Simulation summary

Ba$_2$GaGeP (space group P2$_1$/m, No. 11) by r²SCAN → density 4.59 g/cm³, energy above competing phases 41 meV/atom, cohesive energy 3.70 eV/atom
ZnGaGeAs$_3$ (space group Cm, No. 8) by the study of doping limits (r2SCAN+rVV10, against HSE06's band edges) → n-type doping limit below the conduction-band bottom 0.15 eV, p-type doping limit above the valence-band top -0.22 eV
ordered MgGe$_{0.875}$Si$_{0.125}$As$_{1.5}$P$_{0.5}$ (space group P1, No. 1) by r2SCANh → net magnetic moment 0.0 μB/atom
Y$_2$(SO$_4$)$_3$ (space group R$\bar{3}$c, No. 167) by an optimally tuned hybrid with spin-orbit coupling → calculated band gap 10.3 eV
IrNb$_9$S$_{20}$ (space group P$\bar{1}$, No. 2) by r2SCAN+rVV10 (remark: the magnetic order is undecided) → net magnetic moment 0.0 μB/atom
MnZr$_2$N$_3$ (space group C2/m, No. 12) by r²SCAN → volume 12 Å³/atom
LiCuAl$_2$Te$_4$ (space group I$\bar{4}$2m, No. 121) by optB86b-vdW → volume 28 Å³/atom
okayamalite (Ca$_2$SiB$_2$O$_7$) by an estimate of Ce³⁺'s light (r2SCAN+U ΔSCF and a learned potential's force constants) → estimated Stokes shift of Ce³⁺ 0.10 eV, estimated width of each of Ce³⁺'s two emission bands at 300 K 138 meV
GdIn(110) slab (space group P4/mmm, No. 123) by r²SCAN → surface energy 0.9 J/m2
Fe$_3$Ni$_{13}$ (space group Im$\bar{3}$m, No. 229) by r²SCAN → bulk modulus 212 GPa
CdBe$_4$Te$_5$ (space group I$\bar{4}$, No. 82) by DD-r2SCANH with spin-orbit coupling → calculated band gap 2.9 eV
AcMnO3 (space group Pm-3m) by r2SCAN+rVV10 → net magnetic moment 0.8 μB/atom
Y$_2$GeS (space group I4$_1$/amd, No. 141) by r²SCAN → shear modulus 55 GPa, Young's modulus 134 GPa
CuCoO$_2$(10$\bar{1}$2) slab (space group P6$_3$/mmc, No. 194), spin-restricted by PBEsol → surface energy 1.4 J/m2
Ca$_6$Pd$_5$ (space group I4/mmm, No. 139) by r²SCAN → formation energy -0.6 eV/atom
Zr$_9$O$_2$N$_4$ (space group P$\bar{3}$c1, No. 165) by r²SCAN → formation energy -1.8 eV/atom